Formula	System	Functional	Remark	Result
bare W(110) slab	reaction MoO2(acac)2 → C10H13MoO6* + H* (by C-H scission; MoO2(acac)2 = bis(acetylacetonato)dioxomolybdenum) at a full inhibitor layer of bis(dimethylamino)dimethylsilane (bound by SiMe2(NMe2)2 → SiC4H12N* + C2H6N*; 1.3 per nm²), less one molecule per cell,, 1.48 nm² supercell	r²SCAN+rVV10	-	reacting C-H distance at the transition state 1.46 Å; reacting H-W distance at the transition state 1.82 Å; reacting C-W distance at the transition state 2.34 Å
bare Cu(100) slab	reaction Ru(EtCp)2 → C14H17Ru* + H* (by C-H scission; Ru(EtCp)2 = bis(ethylcyclopentadienyl)ruthenium) at a full inhibitor layer of aniline (bound by aniline → C6H6N* + ½ H2; 3.9 per nm²), less one molecule per cell,, 1.01 nm² supercell	r²SCAN+rVV10	the inhibitors move aside, over an unknown barrier	reacting C-H distance at the transition state 1.73 Å; reacting H-Cu distance at the transition state 1.59 Å; reacting C-Cu distance at the transition state 2.15 Å
bare Ru(0001) slab	reaction Ru(acac)3 → C15H20O6Ru* + H* (by C-H scission; Ru(acac)3 = tris(acetylacetonato)ruthenium) at a full inhibitor layer of butanethiol (bound by BuSH → C4H9S* + ½ H2; 5.7 per nm²), less one molecule per cell,, 1.57 nm² supercell	r²SCAN+rVV10	-	reacting C-H distance at the transition state 1.80 Å; reacting H-Ru distance at the transition state 1.82 Å; reacting C-Ru distance at the transition state 3.43 Å
bare cubic TaN(100), distorted	reaction Hf(NMe2)4 → C8H23HfN4* + H* (by C-H scission, on the surface's metal atoms; Hf(NMe2)4 = tetrakis(dimethylamido)hafnium) at a full inhibitor layer of (dimethylamino)trimethylsilane (bound by SiMe3(NMe2) → SiC5H14N* + ½ H2; 1.9 per nm²), less one molecule per cell,, 1.54 nm² cell	r²SCAN+rVV10	the ideal slab's distortion is peculiar to this cell	reacting C-H distance at the transition state 1.73 Å; reacting H-Ta distance at the transition state 2.15 Å; reacting C-Ta distance at the transition state 2.42 Å
Mo(110), with half a layer of O in threefold hollows (2×1)	reaction Hf(NMe2)4 → C8H23HfN4* + H* (by C-H scission, on the surface's metal atoms; Hf(NMe2)4 = tetrakis(dimethylamido)hafnium) at a full inhibitor layer of (dimethylamino)trimethylsilane (bound by SiMe3(NMe2) → SiC3H9* + C2H6N*; 1.1 per nm²), 1.82 nm² cell	r²SCAN+rVV10	the inhibitors move aside, over an unknown barrier	reacting C-H distance at the transition state 1.61 Å; reacting H-Mo distance at the transition state 1.83 Å; reacting C-Mo distance at the transition state 2.33 Å
bare WC(0001), W termination	reaction Ru(tmm)(CO)3 → C7H5O3Ru* + H* (by C-H scission; Ru(tmm)(CO)3 = tricarbonyl(trimethylenemethane)ruthenium) at a full inhibitor layer of aniline (bound by aniline → C6H6N* + ½ H2; 3.4 per nm²), less one molecule per cell,, 0.88 nm² supercell	r²SCAN+rVV10	the layer has a lower form	reacting C-H distance at the transition state 1.60 Å; reacting H-W distance at the transition state 1.78 Å; reacting C-W distance at the transition state 2.50 Å
clean (100) surface of TiN	reaction LaCp3 → C15H14La* + H* (by C-H scission, on the surface's metal atoms; LaCp3 = tris(cyclopentadienyl)lanthanum) at a full inhibitor layer of aniline (bound by aniline → C6H6N* + ½ H2; 4.5 per nm²), less one molecule per cell,, 1.78 nm² supercell	r²SCAN+rVV10	-	reacting C-H distance at the transition state 1.43 Å; reacting H-Ti distance at the transition state 2.59 Å; reacting C-Ti distance at the transition state 2.22 Å
bare Ir(111) slab	reaction Ru(EtCp)2 → C14H17Ru* + H* (by C-H scission; Ru(EtCp)2 = bis(ethylcyclopentadienyl)ruthenium) at a full inhibitor layer of (dimethylamino)trimethylsilane (bound by SiMe3(NMe2) → SiC5H14N* + ½ H2; 1.9 per nm²), 1.59 nm² supercell	r²SCAN+rVV10	-	reacting C-H distance at the transition state 1.55 Å; reacting H-Ir distance at the transition state 1.59 Å; reacting C-Ir distance at the transition state 2.27 Å
bare Rh(111) slab	reaction Ru(tmm)(CO)3 → C7H5O3Ru* + H* (by C-H scission; Ru(tmm)(CO)3 = tricarbonyl(trimethylenemethane)ruthenium) at a full inhibitor layer of (dimethylamino)trimethylsilane (bound by SiMe3(NMe2) → SiC5H14N* + ½ H2; 2.0 per nm²), 0.99 nm² supercell	r²SCAN+rVV10	r2SCAN+rVV10's magnetism here may be an artefact	reacting C-H distance at the transition state 1.61 Å; reacting H-Rh distance at the transition state 1.65 Å; reacting C-Rh distance at the transition state 2.00 Å
bare CoSi2(111), ending in a Si-Co-Si trilayer	reaction Hf(NMe2)4 → C8H23HfN4* + H* (by C-H scission; Hf(NMe2)4 = tetrakis(dimethylamido)hafnium) at a full inhibitor layer of aniline (bound by aniline → C6H6N* + H*; 3.6 per nm²), less one molecule per cell,, 1.10 nm² cell	r²SCAN+rVV10	an unconfirmed saddle	reacting C-H distance at the transition state 1.55 Å; reacting H-Si distance at the transition state 2.50 Å; reacting C-Si distance at the transition state 3.08 Å
bare Pt(111) slab	reaction Ru(tmm)(CO)3 → C7H5O3Ru* + H* (by C-H scission; Ru(tmm)(CO)3 = tricarbonyl(trimethylenemethane)ruthenium) at a full inhibitor layer of pyridine (bound by pyridine → C5H4N* + ½ H2; 4.2 per nm²), less one molecule per cell,, 1.67 nm² supercell	r²SCAN+rVV10	the inhibitors move aside, over an unknown barrier	reacting C-H distance at the transition state 1.58 Å; reacting H-Pt distance at the transition state 1.60 Å; reacting C-Pt distance at the transition state 2.22 Å